Calculated properties

monoclinic FeIr₂ [C2/m], (1 0 0) surface, film thickness 9.3 Å | HSE12s (remark: not the ground state) | calculated band gap: 0.00 eV
Ge2Si5C [P3m1], In substituting for Si (site 3 of 5), 1 in 20 | AM05 | density of electronic states g(E) within roughly 0.4 eV on either side of the Fermi level: 0.138 states/eV per atom
orthorhombic CrNiMo₂B₂ [Pnc2] | r²SCAN | V/N: 10.6 Å³ per atom
Ba₂InPbP, thin (010)-oriented layer, about 10 Å thick, orientation given in the ordered crystal's axes, with gallium in place of the outermost indium | HSE06 | E_vac − E_VBM: 3.26 eV
trigonal Mg₂Al₂Se₃Te₂ [P-3m1], isolated sheet, 1L | rVV10 | calculated direct gap Eg,dir: 2.068 eV
hexagonal TiNbAlN [P-6m2], (11-20) surface, film thickness 7.5 Å | PBEsol | calculated band gap: 0.00 eV
Nb13PtB14 [C2] | HSE06 | density of electronic states g(E) within roughly 0.4 eV on either side of the Fermi level: 0.246 states/eV per atom
Mn3SiC [I4/mcm] | r²SCAN (remark: doubtful) | V/N: 11.2 Å³ per atom
trigonal Rh₂NiIn₃ [P-3m1] | PBEsol | density of electronic states g(E) within roughly 0.4 eV on either side of the Fermi level: 0.551 states/eV per atom
rhombohedral SbAt₃ [R-3] | rVV10 | me*: 0.29 m_0
rhombohedral Y₅CN₄ [R-3m] | PET-OMat-S (machine-learned potential) | lowest zone-center optical phonon frequency (negative if imaginary): 83.66 cm⁻¹
Fe4Pd5 [I4/mmm], Mn substituting for Fe, 1 in 12 | PBEsol | density of electronic states g(E) within roughly 0.4 eV on either side of the Fermi level: 0.909 states/eV per atom | spin polarization around the Fermi energy: -52.12 % | net spin magnetic moment per cell: 41.22 μB | maximum atom-resolved spin moment: 3.671 μB